DFT results

Calculations on KRb3Ag2Sb2 in Pm with r²SCAN+D4 (remark: doubtful: it includes the strain energy of another functional's geometry) yield an energy of mixing from Rb2AgSb and K2AgSb in the Cmcm structure of 2.755 meV/atom.